Simulation summary

amorphous multicomponent oxide with In, Ga and Zn cations in a mole ratio of 2:3:1, Ga atom (bonded to 5 O; 2.55 Å from the defect) at interstitial H (charge -1; as a hydroxyl; nearest metals Ga at 2.6 Å, Ga at 2.6 Å, Ga at 2.8 Å, Ga at 3.4 Å and Zn at 3.4 Å) by HSE06 on r²SCAN geometries (remark: such values missed their lab check; a learned potential made the glass; it may ionize in a larger cell; metals trap two of the electrons, and in HSE06 such forms are almost never as stable as charge +1) -> NQCC C_Q for Ga-71 8.3 MHz
amorphous Ga-Zn-O with Ga:Zn = 5:1, Ga atom (bonded to 4 O at 1.84 to 1.86 Å), defect-free, quenched sample 6 by HSE06 on r²SCAN geometries (remark: such values missed their lab check; a learned potential made the glass) -> NQCC C_Q for Ga-71 17.1 MHz
amorphous Ga-Zn oxide (Ga:Zn = 2:1), Ga atom (bonded to 4 O; to 5 O without the defect; 3.70 Å from the defect) at interstitial H (charge +1; as a hydroxyl; nearest metals Ga at 2.4 Å, Ga at 2.5 Å, Zn at 2.5 Å, Ga at 2.6 Å and Ga at 3.4 Å) by r²SCAN (remark: such values missed their lab check; a learned potential made the glass; includes a lasting rearrangement of the glass) -> NQCC C_Q for Ga-71 19.5 MHz, asymmetry parameter of the nuclear quadrupole interaction 0.32
amorphous multicomponent oxide with In, Ga and Zn cations in a mole ratio of 1:4:1, Ga atom (bonded to 6 O; 3.10 Å from the defect) at interstitial H (charge -1; as H on metal; nearest metals Ga at 1.6 Å, Ga at 1.8 Å, Zn at 2.8 Å, Ga at 3.1 Å and In at 3.2 Å) by r²SCAN (remark: such values missed their lab check; a learned potential made the glass; usually not the lowest form at this charge) -> NQCC C_Q for Ga-71 13.0 MHz, asymmetry parameter of the nuclear quadrupole interaction 0.76
amorphous In-Ga-O with In:Ga = 1:1, Ga atom (bonded to 4 O; 3.89 Å from the defect) at an O vacancy holding one H (charge +1; as H on metal; the missing O was bonded to 3 In and 1 Ga; nearest metals Ga at 1.9 Å, In at 2.3 Å, In at 2.6 Å, In at 2.7 Å and Ga at 3.6 Å) by HSE06 on r²SCAN geometries (remark: such values missed their lab check; a learned potential made the glass) -> NQCC C_Q for Ga-71 20.6 MHz
amorphous In-Ga-O with In:Ga = 1:2, Ga atom (bonded to 4 O at 1.80 to 1.88 Å), defect-free, quenched sample 8 by HSE06 on r²SCAN geometries (remark: such values missed their lab check; a learned potential made the glass) -> NQCC C_Q for Ga-71 22.7 MHz
a-Ga₂O₃, Ga atom (bonded to 4 O and 1 H; to 5 O without the defect; 1.98 Å from the defect) at an O vacancy holding two H (charge 0; as two H on metals; the missing O was bonded to 3 Ga; nearest metals Ga at 1.7 Å, Ga at 2.1 Å, Ga at 2.9 Å, Ga at 3.2 Å and Ga at 3.5 Å) by LAK on r²SCAN geometries (remark: such values missed their lab check; a learned potential made the glass) -> NQCC C_Q for Ga-71 31.9 MHz
amorphous multicomponent oxide with In, Ga and Zn cations in a mole ratio of 2:1:3, Ga atom (bonded to 4 O at 1.81 to 1.85 Å), defect-free, quenched sample 4 by r²SCAN (remark: such values missed their lab check; a learned potential made the glass) -> NQCC C_Q for Ga-71 13.7 MHz, asymmetry parameter of the nuclear quadrupole interaction 0.79
amorphous Ga-Zn-O with Ga:Zn = 1:2, Ga atom (bonded to 5 O at 1.83 to 2.28 Å), defect-free, quenched sample 6 by r²SCAN (remark: such values missed their lab check; a learned potential made the glass; the sign means little, as η is near 1) -> NQCC C_Q for Ga-71 28.4 MHz, asymmetry parameter of the nuclear quadrupole interaction 0.90
amorphous Ga-Zn-O with Ga:Zn = 1:1, Ga atom (bonded to 4 O; 3.38 Å from the defect) at an O vacancy holding one H (charge +1; as H on metal; the missing O was bonded to 2 Ga and 1 Zn; nearest metals Ga at 1.5 Å, Ga at 2.1 Å, Zn at 2.3 Å, Ga at 3.3 Å and Ga at 3.4 Å) by r²SCAN (remark: such values missed their lab check; a learned potential made the glass; the sign means little, as η is near 1) -> NQCC C_Q for Ga-71 11.8 MHz, asymmetry parameter of the nuclear quadrupole interaction 0.99
amorphous multicomponent oxide with In, Ga and Zn cations in a mole ratio of 1:3:2, Ga atom (bonded to 4 O at 1.81 to 1.88 Å) (the highest in coupling of 3 such), defect-free, quenched sample 6 by HSE06 on r²SCAN geometries (remark: such values missed their lab check; a learned potential made the glass) -> NQCC C_Q for Ga-71 20.0 MHz
amorphous Ga-Zn-O with Ga:Zn = 1:5, Ga atom (bonded to 4 O; 3.60 Å from the defect) at an O vacancy (charge 0; the missing O was bonded to 2 Ga and 1 Zn; nearest metals Ga at 1.5 Å, Ga at 1.5 Å, Zn at 2.1 Å, Zn at 3.0 Å and Zn at 3.4 Å) by LAK on r²SCAN geometries (remark: such values missed their lab check; a learned potential made the glass) -> NQCC C_Q for Ga-71 14.3 MHz
amorphous multicomponent oxide with In, Ga and Zn cations in a mole ratio of 1:2:1, Ga atom (bonded to 4 O; 2.84 Å from the defect) at an O vacancy holding one H (charge +1; as H on metal; the missing O was bonded to 2 Ga and 1 Zn; nearest metals Ga at 1.6 Å, Zn at 2.6 Å, Ga at 2.7 Å, Ga at 2.9 Å and Ga at 3.1 Å) by HSE06 on r²SCAN geometries (remark: such values missed their lab check; a learned potential made the glass) -> NQCC C_Q for Ga-71 -11.4 MHz
amorphous In-Ga oxide (In:Ga = 1:5), Ga atom (bonded to 4 O; 3.05 Å from the defect) at interstitial H (charge -1; as H on metal; nearest metals Ga at 1.6 Å, Ga at 1.9 Å, Ga at 2.6 Å, Ga at 2.9 Å and Ga at 3.0 Å) by r²SCAN (remark: such values missed their lab check; a learned potential made the glass; usually not the lowest form at this charge) -> NQCC C_Q for Ga-71 17.2 MHz, asymmetry parameter of the nuclear quadrupole interaction 0.69
amorphous multicomponent oxide with In, Ga and Zn cations in a mole ratio of 2:1:2, Ga atom (bonded to 4 O; to 5 O without the defect; 3.55 Å from the defect) at an O vacancy (charge +2; the missing O was bonded to 2 In and 1 Zn; nearest metals In at 1.7 Å, In at 2.4 Å, Zn at 2.8 Å, Ga at 3.1 Å and Zn at 3.5 Å) by HSE06 on r²SCAN geometries (remark: such values missed their lab check; a learned potential made the glass) -> NQCC C_Q for Ga-71 -17.3 MHz
amorphous InGaZnO4 of low density (5.24 g/cm³), Ga atom (with a share of the trapped electrons; neighbours O at 1.85, 1.93 and 1.98 Å; nearest metal Ga at 2.55 Å; 1.46 Å from the defect) at an O vacancy (charge 0; the missing O was bonded to 2 Ga and 1 Zn; nearest metals Ga at 1.3 Å, Ga at 1.5 Å, Zn at 3.1 Å, Ga at 3.9 Å and In at 3.9 Å) by HSE06 on r²SCAN geometries (remark: such values missed their lab check; a learned potential made the glass) -> NQCC C_Q for Ga-71 -27.9 MHz, asymmetry parameter of the nuclear quadrupole interaction 0.65
amorphous In-Ga-Zn oxide (In:Ga:Zn = 1:1:4), Ga atom (bonded to 4 O at 1.84 to 1.88 Å) (the higher in coupling of 2 such), defect-free, quenched sample 6 by r²SCAN (remark: such values missed their lab check; a learned potential made the glass) -> NQCC C_Q for Ga-71 15.1 MHz, asymmetry parameter of the nuclear quadrupole interaction 0.36
amorphous In-Ga-Zn oxide (In:Ga:Zn = 3:2:1), Ga atom (bonded to 5 O; 3.21 Å from the defect) at an O vacancy holding one H (charge -1; as H on metal; the missing O was bonded to 2 In and 2 Ga; nearest metals Ga at 1.6 Å, Ga at 1.7 Å, In at 2.5 Å, In at 2.9 Å and In at 3.5 Å) by LAK on r²SCAN geometries (remark: such values missed their lab check; a learned potential made the glass; metals trap two of the electrons, and in HSE06 such forms are almost never as stable as charge +1; includes a lasting rearrangement of the glass) -> NQCC C_Q for Ga-71 5.9 MHz
amorphous multicomponent oxide with In, Ga and Zn cations in a mole ratio of 3:1:1, Ga atom (bonded to 5 O; 3.18 Å from the defect) at an O vacancy holding one H (charge +1; as H on metal; the missing O was bonded to 3 In and 1 Zn; nearest metals In at 2.1 Å, In at 2.2 Å, Zn at 2.2 Å, In at 2.4 Å and Ga at 2.9 Å) by LAK on r²SCAN geometries (remark: such values missed their lab check; a learned potential made the glass) -> NQCC C_Q for Ga-71 10.6 MHz